{"compound": "FeSi", "space_group": "P213", "system": "cell parameters taken from RuSi", "method": "PBE", "DOS within ~0.2 eV of EF [states/eV per atom]": 0.902, "spin polarization near the Fermi level [%]": -75.96, "maximum site-projected spin moment [μ_B]": 1.195}
{"compound": "NbHfC2", "space_group": "P4/mmm", "method": "AM05", "DOS within ~0.2 eV of EF [states/eV per atom]": 0.295, "average Fermi velocity [10⁵ m/s]": 7.071, "Hill-averaged shear modulus GH [GPa]": 215.9, "VRH-averaged elastic modulus E [GPa]": 518.9, "elastic tensor component C11 [GPa]": 558.2, "elastic tensor component C12 [GPa]": 193.8}
{"compound": "BP", "space_group": "P-6m2", "method": "PBE", "DOS within ~0.2 eV of EF [states/eV per atom]": 0.298, "average Fermi velocity [10⁵ m/s]": 15.14}
{"compound": "SnNbSe2Te2", "space_group": "P2/m", "system": "-4.5% biaxial strain in (001), no Poisson relaxation", "method": "r2SCAN", "DOS within ~0.2 eV of EF [states/eV per atom]": 0.366}
{"compound": "RuCS", "space_group": "Pmn21", "system": "(100) biaxial strain, ε = -3.6%", "method": "r2SCAN", "DOS within ~0.2 eV of EF [states/eV per atom]": 0.301}
{"compound": "FeBiO3", "space_group": "R3m", "system": "under 2.5 GPa", "method": "PBE", "DOS within ~0.2 eV of EF [states/eV per atom]": 0.588, "spin polarization near the Fermi level [%]": -64.68}
{"compound": "WAs2", "space_group": "C2/m", "system": "(010) biaxial strain, ε = -0.8%", "method": "r2SCAN", "DOS within ~0.2 eV of EF [states/eV per atom]": 0.377}
{"compound": "SnReS4", "space_group": "P2/m", "method": "LDA", "DOS within ~0.2 eV of EF [states/eV per atom]": 0.617}
{"compound": "antiperovskite Sc3InC", "space_group": "Pm-3m", "method": "PBE", "remark": "doubtful", "DOS within ~0.2 eV of EF [states/eV per atom]": 0.152}
{"compound": "NiSi2", "space_group": "Fm-3m", "system": "at 16 GPa", "method": "PBE", "DOS within ~0.2 eV of EF [states/eV per atom]": 0.284, "average Fermi velocity [10⁵ m/s]": 6.274}
{"compound": "V2In3As3", "space_group": "R32", "method": "r2SCAN", "DOS within ~0.2 eV of EF [states/eV per atom]": 0.399, "spin polarization near the Fermi level [%]": 27.48, "maximum site-projected spin moment [μ_B]": 2.166}
{"compound": "TaSSe", "system": "ultrathin sheet, biaxial in-plane strain ε = +1%", "method": "PBEsol", "DOS within ~0.2 eV of EF [states/eV per atom]": 0.796, "E_strained − E_unstrained [meV per atom]": 2.643, "average in-plane stress σ2D (+ tensile, − compressive) [N/m]": 1.448}
{"compound": "WPdSr2O6", "space_group": "Fm-3m", "system": "cell parameters taken from Sr2NiWO6", "method": "r2SCAN", "DOS within ~0.2 eV of EF [states/eV per atom]": 0.277}
{"compound": "Ge2C3", "space_group": "R3m", "method": "r2SCAN+rVV10", "DOS within ~0.2 eV of EF [states/eV per atom]": 0.151}
{"compound": "ordered NiGe0.25Si0.75", "space_group": "Pm", "system": "(001) biaxial strain, ε = +1%", "method": "PBE", "DOS within ~0.2 eV of EF [states/eV per atom]": 0.269, "E_strained − E_unstrained [meV per atom]": 2.202, "mean in-plane stress σ∥ (positive = tensile) [GPa]": 2.729}
{"compound": "Pt3RuSiGe3", "space_group": "Pm", "method": "PBEsol", "DOS within ~0.2 eV of EF [states/eV per atom]": 0.208}
{"compound": "CdAuSb3", "space_group": "I4mm", "method": "PBEsol", "remark": "doubtful", "DOS within ~0.2 eV of EF [states/eV per atom]": 0.504}
{"compound": "Co3Ge2", "space_group": "P-6m2", "method": "r2SCAN", "DOS within ~0.2 eV of EF [states/eV per atom]": 0.968, "spin polarization near the Fermi level [%]": -58.21, "maximum site-projected spin moment [μ_B]": 1.372}
{"compound": "CaAl2", "space_group": "P6/mmm", "system": "started as P6/mmm", "method": "LDA", "DOS within ~0.2 eV of EF [states/eV per atom]": 0.468, "average Fermi velocity [10⁵ m/s]": 7.181}
{"compound": "CaMn2SbBi", "space_group": "P3m1", "system": "-1.6% [11-20] uniaxial strain", "method": "PBEsol", "remark": "doubtful", "DOS within ~0.2 eV of EF [states/eV per atom]": 0.350}
{"compound": "bcc As", "method": "AM05", "DOS within ~0.2 eV of EF [states/eV per atom]": 0.512, "average Fermi velocity [10⁵ m/s]": 15.13}
{"compound": "TaN", "space_group": "P-62m", "system": "+2% biaxial strain in the (0001) plane", "method": "PBEsol", "remark": "doubtful", "DOS within ~0.2 eV of EF [states/eV per atom]": 0.101}
{"compound": "CoPtAl2", "space_group": "P4/mmm", "method": "SCAN", "DOS within ~0.2 eV of EF [states/eV per atom]": 0.298, "average Fermi velocity [10⁵ m/s]": 7.513, "spin polarization near the Fermi level [%]": 12.79, "maximum site-projected spin moment [μ_B]": 1.033}
{"compound": "TlMgSc2", "space_group": "Fm-3m", "method": "PBE", "DOS within ~0.2 eV of EF [states/eV per atom]": 1.017, "average Fermi velocity [10⁵ m/s]": 2.027}